Calculated properties

Crystal & Symmetry & System & Functional & Result \\
\hline
Cr2MnAs2 & Imm2 & - & r2SCAN+rVV10 & density 6.06 g/cm^3; atomization energy per atom 3.68 eV/atom; density of states at the Fermi level 0.291 per eV per atom \\
YNi2Au3 & Pc, No. 7 & - & r2SCAN meta-GGA & density 13.28 g/cm^3; decomposition energy ΔEd (compound minus competing phases) 67 meV per atom; atomization energy per atom 4.39 eV/atom; density of states at the Fermi level 0.32 per eV per atom \\
Sr2Ca3O5 & C2/m & - & r2SCAN meta-GGA & density 4.11 g/cm^3; decomposition energy ΔEd (compound minus competing phases) 33 meV per atom; atomization energy per atom 5.49 eV/atom \\
Ga5Ge2 & Pnma, No. 62 & - & r2SCAN meta-GGA & density 4.80 g/cm^3; decomposition energy ΔEd (compound minus competing phases) 2 meV per atom; atomization energy per atom 3.13 eV/atom \\
Zn3VO5 & Pmn2_1, No. 31 & - & r2SCAN+U+rVV10 & density 4.69 g/cm^3; decomposition energy ΔEd (compound minus competing phases) 81 meV per atom \\
SiB2O5 & P-1, No. 2 & nonmagnetic calculation & r2SCAN+rVV10 & density 2.35 g/cm^3; atomization energy per atom 6.65 eV/atom \\
MoRh2Cu & C2/m, No. 12 & - & r2SCAN meta-GGA & density 11.10 g/cm^3; decomposition energy ΔEd (compound minus competing phases) 43 meV per atom; atomization energy per atom 5.25 eV/atom; density of states at the Fermi level 0.59 per eV per atom \\
Au7Sn2C & C2/m, No. 12 & - & r2SCAN meta-GGA & density 13.82 g/cm^3; decomposition energy ΔEd (compound minus competing phases) 87 meV per atom; atomization energy per atom 3.77 eV/atom; density of states at the Fermi level 0.27 per eV per atom \\
Co2InAlO6 & R3, No. 146 & nonmagnetic calculation & r2SCAN+U & density 5.66 g/cm^3 \\
Sc5MgSi & P2/m, No. 10 & - & r2SCAN meta-GGA & density 2.88 g/cm^3; decomposition energy ΔEd (compound minus competing phases) 43 meV per atom; atomization energy per atom 4.07 eV/atom; density of states at the Fermi level 0.69 per eV per atom \\
Ta2NiO4Se2 & C2/c, No. 15 & - & r2SCAN meta-GGA & density 7.60 g/cm^3; decomposition energy ΔEd (compound minus competing phases) 60 meV per atom; atomization energy per atom 6.20 eV/atom \\
Ti2Ge2O5 & Pmma, No. 51 & - & r2SCAN+U & density 4.49 g/cm^3; decomposition energy ΔEd (compound minus competing phases) 80 meV per atom; density of states at the Fermi level 0.03 per eV per atom \\